crystal; symmetry; system; method; remark; result
LiCaN; Pnma, orthorhombic; at 600 K; r2SCAN meta-GGA; -; "lattice thermal conductivity within one 100 nm grain (a) 3.3 W/(m K); lattice thermal conductivity within one 100 nm grain (b) 5.1 W/(m K); lattice thermal conductivity within one 100 nm grain (c) 2.9 W/(m K)"
CrGeS3; P2_1/m, monoclinic; at 600 K; r2SCAN+rVV10; -; "median speed (heat carriers along the worst direction) 1.7 km/s; median lifetime (heat carriers along the worst direction) 24 ps"
γ-tantalum oxynitride; -; -; r2SCAN meta-GGA; -; "rms displacement at 298 K (Ta, a) 0.057 Å; rms displacement at 298 K (Ta, b) 0.055 Å; rms displacement at 298 K (Ta, c) 0.058 Å; rms displacement at 298 K (O, a) 0.100 Å; rms displacement at 298 K (O, b) 0.085 Å; rms displacement at 298 K (O, c) 0.078 Å"
TeSO5; P-1, triclinic; electrons; r2SCAN+SOC; The electrons are so heavy that they may hop rather than move in bands, which the calculation assumes; "Seebeck coefficient at 900 K (doping 1e+18 per cm³) -743 μV/K; Seebeck coefficient at 900 K (doping 1e+19 per cm³) -544 μV/K; Seebeck coefficient at 900 K (doping 1e+20 per cm³) -345 μV/K; Seebeck coefficient at 900 K (doping 1e+21 per cm³) -141 μV/K"
Al2Se2S; Imm2, orthorhombic; -; r2SCAN+rVV10; -; "vibrational free energy (50 K) 44 meV/atom; vibrational free energy (100 K) 40 meV/atom; vibrational free energy (200 K) 25 meV/atom; vibrational free energy (298 K) 0.0 meV/atom; vibrational free energy (600 K) -117 meV/atom; vibrational free energy (1000 K) -330 meV/atom"
NaP15; P-1; -; r2SCAN+SOC; -; undoped Seebeck coefficient with scattering by density of states (900 K) -701 μV/K
Ag2ZnSiS4; Pc, monoclinic; -; r2SCAN meta-GGA; -; "mean phonon frequency (Ag) 69 cm-1; mean phonon frequency (Zn) 141 cm-1; mean phonon frequency (Si) 383 cm-1; mean phonon frequency (S) 266 cm-1"
Te2Se; R3m; -; r2SCAN+rVV10 and r2SCAN; signs depend on the cell's orientation; "piezoelectric strain coefficient (d15) 32.3 pC/N; piezoelectric strain coefficient (d22) -21.3 pC/N; piezoelectric strain coefficient (d31) 1.0 pC/N; piezoelectric strain coefficient (d33) -15.1 pC/N"